Computed values

## Cs2YScTe4 (space group P-3m1)
SevenNet-l3i5 (machine-learned potential) results
ΔH_f: -1.33 eV atom⁻¹